DFT results

formula, system, theory, remark, mean Born effective charge of Nd along a [e]
Nd-substituted anatase TiO2 with 2 Nd on the Ti sublattice and 1 vacancy on the O sublattice per 16 f.u., "lowest arrangement found, stress-free, space group P1, the ideal anatase cell's axes a ≤ b", PBEsol on r2SCAN+rVV10 geometries, not checked against measurements; the anatase cell is partly reconstructed; functionals give different space groups, 4.52